Relaxed structures from a DFT study of C on Ge's site next to interstitial F in Ge (Fd-3m); at the measured lattice

They can include metastable forms, forms that only their symmetry keeps from distorting, and reference structures, such as a clean host or a free molecule. Many lattices were held, and may come from another functional. Learned potentials proposed many of the starting structures, and made any amorphous part.

A supercell with the defect (1 C, 1 F and 63 Ge atoms, charge +1), relaxed in r2SCAN:
65
Lattice="-11.3141 0.0001 0 -0.0001 11.3155 0 0 0 -11.3156" pbc="T T T"
Ge -10.623 0.692 -10.613
Ge -4.934 0.715 -10.616
Ge -2.134 3.512 -10.615
Ge -7.764 3.55 -10.583
Ge -4.971 6.344 -10.604
Ge -10.599 6.382 -10.614
Ge -7.802 9.181 -10.615
Ge -2.137 9.178 -10.635
Ge -6.346 2.127 -9.194
Ge -0.715 2.071 -9.169
Ge -3.553 4.95 -9.177
Ge -9.188 4.968 -9.194
Ge -0.735 7.748 -9.225
Ge -6.365 7.762 -9.177
Ge -9.243 10.601 -9.17
Ge -3.568 10.58 -9.226
Ge -2.203 0.639 -7.752
Ge -7.771 0.692 -7.802
Ge -10.623 3.543 -7.802
Ge -4.942 3.525 -7.755
Ge -7.789 6.372 -7.755
Ge -10.674 9.113 -7.75
Ge -2.145 6.395 -7.743
Ge -4.92 9.17 -7.743
Ge -9.119 2.196 -6.424
Ge -6.327 4.987 -6.366
Ge -0.71 4.955 -6.392
Ge -1.23 10.086 -6.426
Ge -6.36 10.606 -6.392
Ge -3.541 2.107 -6.329
Ge -9.207 7.773 -6.329
Ge -3.457 7.858 -6.197
F -0.253 11.074 -5.166
Ge -4.906 0.621 -4.96
Ge -2.103 3.546 -4.959
Ge -10.693 6.409 -4.96
C -2.256 9.059 -5.004
Ge -7.768 9.211 -4.959
Ge -7.735 3.58 -4.934
Ge -4.936 6.379 -4.919
Ge -10.247 1.067 -4.599
Ge -0.943 7.943 -3.765
Ge -3.372 10.373 -3.765
Ge -6.325 2.085 -3.534
Ge -3.537 4.936 -3.534
Ge -9.229 4.99 -3.534
Ge -6.378 7.778 -3.534
Ge -0.702 2.234 -3.431
Ge -9.082 10.612 -3.432
Ge -2.101 0.609 -2.227
Ge -2.142 6.412 -2.175
Ge -10.705 9.214 -2.227
Ge -4.902 9.174 -2.175
Ge -4.943 3.519 -2.123
Ge -7.795 6.372 -2.123
Ge -7.711 0.731 -2.034
Ge -10.583 3.605 -2.032
Ge -3.515 2.068 -0.771
Ge -9.247 7.8 -0.771
Ge -9.179 2.135 -0.659
Ge -6.373 4.942 -0.721
Ge -0.722 5.013 -0.697
Ge -3.56 7.755 -0.712
Ge -6.303 10.594 -0.698
Ge -0.714 10.602 -0.723

A supercell with the defect (1 C, 1 F and 63 Ge atoms, charge +1), relaxed in HSE06:
65
Lattice="-11.3141 0.0001 0 -0.0001 11.3155 0 0 0 -11.3156" pbc="T T T"
Ge -10.62 0.695 -10.612
Ge -4.94 0.712 -10.613
Ge -7.769 3.546 -10.586
Ge -2.131 3.512 -10.616
Ge -10.602 6.375 -10.612
Ge -4.963 6.352 -10.604
Ge -7.803 9.184 -10.616
Ge -2.135 9.18 -10.63
Ge -6.354 2.123 -9.193
Ge -0.714 2.069 -9.168
Ge -9.191 4.961 -9.193
Ge -3.547 4.953 -9.179
Ge -0.738 7.743 -9.225
Ge -6.362 7.768 -9.179
Ge -9.245 10.601 -9.168
Ge -3.573 10.578 -9.225
Ge -2.207 0.636 -7.755
Ge -7.775 0.69 -7.794
Ge -10.624 3.539 -7.794
Ge -4.944 3.527 -7.763
Ge -7.787 6.37 -7.764
Ge -10.678 9.109 -7.754
Ge -2.143 6.395 -7.735
Ge -4.92 9.172 -7.735
Ge -9.116 2.198 -6.418
Ge -6.324 4.991 -6.371
Ge -0.709 4.953 -6.384
Ge -1.235 10.081 -6.425
Ge -6.361 10.607 -6.384
Ge -3.543 2.11 -6.337
Ge -9.204 7.772 -6.337
Ge -3.45 7.865 -6.189
F -0.244 11.077 -5.192
Ge -4.901 0.623 -4.959
Ge -2.109 3.543 -4.956
Ge -10.691 6.414 -4.959
C -2.252 9.064 -4.999
Ge -7.771 9.206 -4.956
Ge -7.73 3.584 -4.936
Ge -4.935 6.38 -4.92
Ge -10.251 1.063 -4.596
Ge -0.945 7.948 -3.769
Ge -3.367 10.37 -3.769
Ge -6.323 2.088 -3.535
Ge -3.538 4.938 -3.532
Ge -9.226 4.992 -3.535
Ge -6.377 7.777 -3.532
Ge -0.709 2.23 -3.43
Ge -9.085 10.605 -3.431
Ge -2.106 0.606 -2.223
Ge -2.138 6.416 -2.179
Ge -10.709 9.209 -2.222
Ge -4.899 9.177 -2.179
Ge -4.945 3.522 -2.119
Ge -7.793 6.37 -2.119
Ge -7.712 0.73 -2.04
Ge -10.584 3.604 -2.039
Ge -3.519 2.066 -0.768
Ge -9.249 7.796 -0.768
Ge -9.181 2.133 -0.667
Ge -6.37 4.945 -0.713
Ge -0.721 5.013 -0.703
Ge -3.553 7.762 -0.716
Ge -6.303 10.594 -0.703
Ge -0.712 10.603 -0.719

A supercell with the defect (1 C, 1 F and 63 Ge atoms, charge +1), relaxed in PBEsol:
65
Lattice="-11.3141 0.0001 0 -0.0001 11.3155 0 0 0 -11.3156" pbc="T T T"
Ge -10.62 0.694 -10.613
Ge -4.936 0.717 -10.612
Ge -7.766 3.548 -10.585
Ge -2.134 3.51 -10.621
Ge -10.597 6.38 -10.611
Ge -4.964 6.35 -10.604
Ge -7.804 9.181 -10.621
Ge -2.133 9.182 -10.632
Ge -6.35 2.127 -9.193
Ge -0.716 2.07 -9.172
Ge -9.188 4.964 -9.193
Ge -3.546 4.952 -9.18
Ge -0.735 7.749 -9.223
Ge -6.362 7.768 -9.18
Ge -9.244 10.599 -9.172
Ge -3.567 10.58 -9.224
Ge -7.773 0.689 -7.801
Ge -10.625 3.542 -7.801
Ge -4.941 3.528 -7.761
Ge -7.786 6.373 -7.761
Ge -2.202 0.639 -7.747
Ge -2.143 6.397 -7.738
Ge -10.674 9.114 -7.745
Ge -4.918 9.172 -7.738
Ge -9.118 2.197 -6.428
Ge -6.326 4.989 -6.371
Ge -0.707 4.955 -6.389
Ge -1.238 10.077 -6.421
Ge -6.359 10.608 -6.389
Ge -3.542 2.112 -6.33
Ge -9.201 7.772 -6.33
Ge -3.456 7.859 -6.192
F -0.268 11.061 -5.131
Ge -4.9 0.619 -4.958
Ge -2.106 3.547 -4.957
Ge -10.695 6.414 -4.958
C -2.263 9.052 -4.999
Ge -7.766 9.208 -4.957
Ge -7.734 3.58 -4.939
Ge -4.938 6.376 -4.921
Ge -10.241 1.074 -4.593
Ge -0.952 7.949 -3.774
Ge -3.366 10.363 -3.774
Ge -6.325 2.086 -3.538
Ge -3.538 4.938 -3.533
Ge -9.228 4.99 -3.538
Ge -6.376 7.777 -3.533
Ge -0.71 2.231 -3.429
Ge -9.085 10.604 -3.432
Ge -2.107 0.6 -2.23
Ge -2.137 6.417 -2.178
Ge -10.714 9.207 -2.229
Ge -4.897 9.179 -2.178
Ge -4.947 3.521 -2.122
Ge -7.793 6.368 -2.122
Ge -7.711 0.731 -2.037
Ge -10.582 3.605 -2.035
Ge -3.518 2.064 -0.777
Ge -9.25 7.797 -0.777
Ge -9.18 2.134 -0.663
Ge -6.369 4.945 -0.715
Ge -0.72 5.017 -0.7
Ge -3.553 7.762 -0.714
Ge -6.299 10.595 -0.701
Ge -0.711 10.605 -0.722

A supercell with the defect (1 C, 1 F and 63 Ge atoms, charge +1), relaxed in RPBE:
65
Lattice="-11.3141 0.0001 0 -0.0001 11.3155 0 0 0 -11.3156" pbc="T T T"
Ge -10.62 0.694 -10.616
Ge -4.932 0.719 -10.61
Ge -7.765 3.549 -10.584
Ge -2.134 3.508 -10.624
Ge -10.596 6.384 -10.609
Ge -4.964 6.351 -10.605
Ge -7.807 9.181 -10.624
Ge -2.131 9.184 -10.63
Ge -6.349 2.127 -9.193
Ge -0.718 2.068 -9.174
Ge -3.545 4.949 -9.184
Ge -9.188 4.965 -9.193
Ge -6.365 7.769 -9.184
Ge -0.734 7.752 -9.219
Ge -9.246 10.598 -9.174
Ge -3.565 10.581 -9.221
Ge -7.772 0.685 -7.806
Ge -10.629 3.543 -7.806
Ge -4.94 3.527 -7.76
Ge -7.787 6.374 -7.761
Ge -2.197 0.644 -7.747
Ge -2.147 6.395 -7.741
Ge -10.668 9.119 -7.744
Ge -4.92 9.168 -7.741
Ge -9.118 2.196 -6.439
Ge -6.327 4.988 -6.372
Ge -0.708 4.956 -6.39
Ge -1.24 10.075 -6.429
Ge -6.358 10.607 -6.39
Ge -3.542 2.113 -6.328
Ge -9.2 7.772 -6.327
Ge -3.464 7.851 -6.196
F -0.278 11.054 -5.107
Ge -4.902 0.62 -4.955
Ge -2.104 3.548 -4.957
Ge -10.694 6.413 -4.955
C -2.268 9.047 -5.002
Ge -7.765 9.21 -4.957
Ge -7.736 3.578 -4.942
Ge -4.942 6.373 -4.917
Ge -10.229 1.086 -4.59
Ge -0.952 7.946 -3.774
Ge -3.369 10.363 -3.774
Ge -6.327 2.085 -3.54
Ge -3.536 4.937 -3.531
Ge -9.228 4.987 -3.54
Ge -6.376 7.779 -3.53
Ge -0.71 2.237 -3.425
Ge -9.08 10.604 -3.428
Ge -2.109 0.599 -2.234
Ge -2.134 6.418 -2.177
Ge -10.716 9.206 -2.234
Ge -4.896 9.182 -2.177
Ge -4.947 3.52 -2.123
Ge -7.794 6.368 -2.123
Ge -7.707 0.73 -2.032
Ge -10.583 3.61 -2.03
Ge -3.515 2.061 -0.781
Ge -9.254 7.8 -0.781
Ge -9.179 2.135 -0.663
Ge -6.37 4.945 -0.716
Ge -0.723 5.021 -0.694
Ge -3.552 7.763 -0.712
Ge -6.295 10.593 -0.696
Ge -0.711 10.604 -0.723
